When CsThCo4Ge4 [No. 123] is calculated with r2SCAN, the volume is 20 Å³/atom.
We ran r2SCAN on Pd3Bi [No. 51] and found that its volume is 17 Å³/atom.
When CuGaW2O8 [No. 15] is calculated with HSE06, the volume is 11 Å³/atom.
When Na2Ca11Mg21Ga2O36 [P3m1] is calculated with PBE0, the volume is 11 Å³/atom.